Computed values

RPBE//rev-vdW-DF2 run on reaction Ni(iPr-amd)2* → Ni(CH3CH(CH3)NC(CH2)NCH(CH3)CH3)(iPr-amd)* + H* on Ni/Si-terminated NiSi(111) precovered with 7.8 Ni per nm², 1.54 nm² cell, iPr-amd: N,N'-diisopropylacetamidinate (remark: the surface itself rearranges; close to its periodic image, so may depend on the cell's size) finished: forward activation barrier from the adsorbed reactant = 0.85 eV, transition-state level on the energy profile, with the gas-phase reactant as zero = 0.33 eV
RPBE//rev-vdW-DF2 run on hydrogen transfer from adsorbed BH2N(C(CH3)(NCH3))(CH3) to the Ru(10-11) surface leaving adsorbed BHN(C(CH3)(NCH3))(CH3) (remark: a lower, chelated state may have been missed) finished: forward activation barrier from the adsorbed reactant = 0.17 eV
rev-vdW-DF2 run on the reaction Rh(acac)(cod)* → Rh(cyclo[CCH2CH2CHCHCH2CH2CH])(acac)* + H* on Rh(211) precovered with 7.9 NH per nm², 1.78 nm² cell, acac: acetylacetonate, cod: 1,5-cyclooctadiene (remark: this method missed its lab check on clean surfaces' barriers; the surface itself rearranges; the layer rearranges into a higher form than its reference, and a lower one may exist) finished: forward activation barrier from the adsorbed reactant = 1.30 eV
r2SCAN+rVV10//rev-vdW-DF2 run on Si(CH3)2(CHCH2)(ads) → Si(CH3)2(ads) + CH2CH(ads) on η2-phase CuAl(001), Al/Cu-terminated, Miller indices referred to axes b < c < a (remark: the same calculation in rev-vdW-DF2 missed its lab check) finished: forward activation barrier from the adsorbed reactant = 1.62 eV
rev-vdW-DF2 run on the reaction Ti(CH3)Cl3* → TiCl3* + CH3* on Al-terminated Al3Ti(110) precovered with 17.1 H per nm², 1.4 nm² cell (remark: this method missed its lab check on clean surfaces' barriers; the saddle has no imaginary mode on a rigid slab; the layer rearranges into a higher form than its reference, and a lower one may exist; the search may have missed a lower arrangement of the layer) finished: forward activation barrier from the adsorbed reactant = 0.20 eV
rev-vdW-DF2 run on surface dissociation step RuH2* + * → RuH* + H* on Al/Ru-terminated RuAl(110) (remark: this method missed its lab check) finished: forward activation barrier from the adsorbed reactant = 0.28 eV
rev-vdW-DF2 run on reaction SiClF3* → SiF3* + Cl* on Si-terminated ZrSi2(021) (axes c < a < b) (remark: this method missed its lab check; DFT didn't follow the whole path) finished: forward activation barrier from the adsorbed reactant = 0.54 eV, transition-state level on the energy profile, with the gas-phase reactant as zero = 0.30 eV
optB88-vdW//rev-vdW-DF2 run on Al(C2H5)F(ads) → Al(C2H5)(ads) + F(ads) on Al-terminated Ni2Al3(10-11) (remark: the same calculation in rev-vdW-DF2 missed its lab check) finished: forward activation barrier from the adsorbed reactant = 0.13 eV